Simulation summary

At the r2SCAN+U shifted to the HSE06 gap level, Li2CrP2O7 (P21) shows a refractive index at long wavelengths of 1.56, an electronic permittivity of 2.42, a refractive index at 589 nm of 1.57, a birefringence at long wavelengths of 0.016, a birefringence at 589 nm of 0.017 and a Abbe number of 72.